Computed values

We ran DFT (r2SCAN) on the (100) surface of Ba2Cu2Cd2S5 [C2/m] (ending in Ba over S, from the bulk band edges) and found that its conduction band minimum below the vacuum level is 2.4 eV.
When the (100) surface of Sc2RhCuGa4 [Amm2] (ending in Ga over Ga and ScRh) is calculated with DFT (r2SCAN), the work function φ is 4.4 eV.
We ran DFT (r2SCAN) on a dilute Ir solute in Ni4YAs2 [#136] (remark: it replaces Ni; with a chemical potential of 0.0 eV for the replaced atom) and found that its solution energy relative to the elemental solute is 0.17 eV.
We ran hybrid DFT (HSE06) on a (101)-oriented MoVFeO7 surface [#2] (top layer O (out of FeO2), then Mo, 2 O, O, FeO (out of FeO2) and 2 O, from the bulk band edges) and found that its conduction band minimum below the vacuum level is 5.9 eV.
When a (011)-oriented Ga2GeO5 surface [#58] (top layer O, then GaO2) is calculated with DFT (r2SCAN), the E − E_VBM of occupied surface states is 0.43 eV and the mean of the two principal surface stresses (tension positive) is -0.7 N/m.
We ran r2SCAN with HSE06 band edges on Cu_{i} in molybdenum trioxide [#33] (under the most favorable growth conditions for the defect) (remark: further charges may be stable) and found that its charge-state +3 formation energy (E_F at the VB maximum) is -5.24 eV, its charge-state +2 formation energy (E_F at the VB maximum) is -3.84 eV and its charge-state +1 formation energy (E_F at the VB maximum) is -1.45 eV.
We ran r2SCAN with HSE06 band edges on Li_{Ho} in HoLi3Sb2 [#164] (under the most favorable growth conditions for the defect) (remark: further charges may be stable) and found that its charge-state 0 formation energy (E_F at the VB maximum) is 0.24 eV, its charge-state -1 formation energy (E_F at the VB maximum) is 0.24 eV and its charge-state -2 formation energy (E_F at the VB maximum) is 0.26 eV.
We ran DFT (r2SCAN) on a (0001)-oriented TaInSe2 surface [#187] (top layer Se, then Ta and, on the other side, top layer In, then Se) and found that its averaged surface energy E_surf is 0.23 J m-2 and its directionally averaged mean tensile surface stress f is 0.0 N/m.
We ran hybrid DFT (HSE06) on interstitial O next to interstitial O in HfZrO4 [Pc] (an ordered alloy) and found that its metastable (0/-1) charge transition level above the VBM is 2.83 eV, its metastable (0/-1) charge transition level below the CBM is 2.76 eV, its metastable (-1/-2) charge transition level above the VBM is 1.63 eV, its metastable (-1/-2) charge transition level below the CBM is 3.95 eV, its metastable (-2/-3) charge transition level above the VBM is 2.64 eV and its metastable (-2/-3) charge transition level below the CBM is 2.94 eV.
When B on Si's site next to Ga on Si's site in zinc-blende SiGe [F-43m] (an ordered alloy) is calculated with hybrid DFT (HSE06) (remark: B_Si–Ga_Si(-2) can rearrange into a lower defect), the total spin moment for q = -2 is 0 μB.
When O_{i} diffusion in zincblende boron arsenide (charge state 0) is calculated with DFT (r2SCAN) (remark: this method missed its lab check), the E_m (3D) is 2.47 eV.
When the (100) surface of AlVSbO6 [P42nm] (ending in 3 O over AlVSb) is calculated with r2SCAN+U, the E − E_VBM of occupied surface states is 0.95 eV and the mean of the two principal surface stresses (tension positive) is 1.5 N/m.